Simulation summary

Compound; System; Theory; Remark; net Ru growth per cycle at 100 °C [atoms/nm²]; net Ru growth per cycle at 200 °C [atoms/nm²]; net Ru growth per cycle at 300 °C [atoms/nm²]; net Ru growth per cycle at 400 °C [atoms/nm²]
ruthenium thermal ALD on Ru(10-11), metal precursor Ru(C5H5)2, co-reactant HCOOH; doses: 10 Pa for 2 s then 100 Pa for 10 s, with 5 s purges; a mean-field microkinetic model on RPBE//rev-vdW-DF2 (worse than guessing on published processes); "this model missed its lab check; the model has no sink for the precursor's carbon, so any that stays limits growth; no growth of Ru; that may be false, as this functional puts deposition too far uphill"; 0.00; 0.00; 0.00; 0.00